Calculated properties

WFe3(111) (Pm-3m), 6.2 Å thin film / DFT-LDA (remark: doubtful) / specific surface energy: 3.3 J m⁻²
CoNiCu3 (R3m), (11-20) surface, 3.7 Å film / r2SCAN meta-GGA / specific surface energy: 2.1 J m⁻²
Sr2Ta2O7(110) (C2/m), 11.2 Å thin film / MACE-MPA-0 (machine-learned potential) / specific surface energy: 0.6 J m⁻²
AlSb (P42/mnm), (100) surface, 11.2 Å film / HISS+SOC (remark: doubtful: it includes the strain energy of another functional's geometry) / specific surface energy: 0.5 J m⁻²
In2AlN3 (I-4m2), (100) surface, 5.1 Å film / DFT (PBEsol) / specific surface energy: 1.8 J m⁻²
SrHOBr(11-20) (P63mc), 8.3 Å thin film / MS-PBEl (remark: doubtful: it includes the strain energy of another functional's geometry) / specific surface energy: 0.3 J m⁻²
ScIrGa2(001) (P21/m), 4.8 Å thin film / PET-OMAD-S (machine-learned potential) / specific surface energy: 1.3 J m⁻²
Ti2TaCu6(10-10) (P6/mmm), 12.6 Å thin film / HSE06 hybrid DFT (remark: doubtful: it includes the strain energy of another functional's geometry) / specific surface energy: 2.2 J m⁻²
InTeS (Cmcm), (001) surface, 14.2 Å film / SevenNet-0 (machine-learned potential) / specific surface energy: 0.1 J m⁻²
Ru2PtNiAl4(110) (P4/mmm), 4.3 Å thin film / PET-OMat-S (machine-learned potential) / specific surface energy: 1.9 J m⁻²
La2YNi(110) (P4mm), 7.4 Å thin film / HSE06 hybrid DFT (remark: doubtful: it includes the strain energy of another functional's geometry) / specific surface energy: 0.8 J m⁻²
RaAs2O6(10-11) (P-31m), 10.4 Å thin film / HSE06 hybrid DFT / specific surface energy: 0.5 J m⁻²
BaLa2Zn3(110) (P4/mmm), 8.0 Å thin film / DFT (PBEsol) / specific surface energy: 0.7 J m⁻²
Ir2Rh(001) (I41/amd), 5.7 Å thin film / optB88-vdW (remark: doubtful: it includes the strain energy of another functional's geometry) / specific surface energy: 2.9 J m⁻²
YAlN2(100) (Pna21), 11.9 Å thin film / r2SCAN+D3(BJ) (remark: doubtful: it includes the strain energy of another functional's geometry) / specific surface energy: 1.7 J m⁻²
Hf2CuSi4(001) (Cmcm), 5.5 Å thin film / PET-OMAD-S (machine-learned potential) / specific surface energy: 2.0 J m⁻²
MgScAu2(110) (Fm-3m), 9.3 Å thin film / HSE06 hybrid DFT (remark: doubtful: it includes the strain energy of another functional's geometry) / specific surface energy: 1.1 J m⁻²
K2TlBr3(001) (Immm), 7.0 Å thin film / DFT-LDA (remark: doubtful: it includes the strain energy of another functional's geometry) / specific surface energy: 0.3 J m⁻²
RbNaTlBi(11-20) (R3m), 10.6 Å thin film / SCAN (remark: doubtful: it includes the strain energy of another functional's geometry) / specific surface energy: 0.3 J m⁻²
ZrCu2Zn(110) (Fm-3m), 8.7 Å thin film / PET-MAD-S 1.6 (machine-learned potential) / specific surface energy: 1.8 J m⁻²
InTaO3 (C2/m), (100) surface, 9.5 Å film / DFT (PBEsol) / specific surface energy: 0.8 J m⁻²
VMo2B2 (P4/mbm), (101) surface, 6.9 Å film / HSE06 hybrid DFT (remark: doubtful: it includes the strain energy of another functional's geometry) / specific surface energy: 3.9 J m⁻²
La6Al7(10-11) (R-3m), 14.9 Å thin film / BLYP (remark: doubtful: it includes the strain energy of another functional's geometry) / specific surface energy: 0.7 J m⁻²
CaV2O6 (C2/c), (001) surface, 8.3 Å film / CHGNet 0.3.0 (machine-learned potential) / specific surface energy: 0.4 J m⁻²
Sc2HfNiCu2Al3 (Amm2), (010) surface, 17.9 Å film / optB86b-vdW (remark: doubtful: it includes the strain energy of another functional's geometry) / specific surface energy: 1.9 J m⁻²
CrRh3 (P63/mmc), (0001) surface, 8.4 Å film / PET-OMat-S (machine-learned potential) / specific surface energy: 2.2 J m⁻²
Ba2Sr2P2O(100) (I4/mmm), 12.1 Å thin film / r2SCAN meta-GGA / specific surface energy: 0.9 J m⁻²
MgCd2S3 (Immm), (001) surface, 11.3 Å film / rev-vdW-DF2 (remark: doubtful: it includes the strain energy of another functional's geometry) / specific surface energy: 0.8 J m⁻²
ordered Si0.5Ge0.5O2(010) (Cmmm), 6.1 Å thin film / rigid-ion Morse (force field) / specific surface energy: 1.7 J m⁻²
Ca2NbN3(001) (C2/c), 7.9 Å thin film / PET-MAD-S 1.6 (machine-learned potential) / specific surface energy: 1.6 J m⁻²
CoAuSn4 (P4/mmm), (101) surface, 3.7 Å film / HSE06 hybrid DFT (remark: doubtful: it includes the strain energy of another functional's geometry) / specific surface energy: 0.6 J m⁻²
Ag3Cu(11-20) (R-3m), 4.2 Å thin film / vdW-DF-cx (remark: doubtful: it includes the strain energy of another functional's geometry) / specific surface energy: 1.6 J m⁻²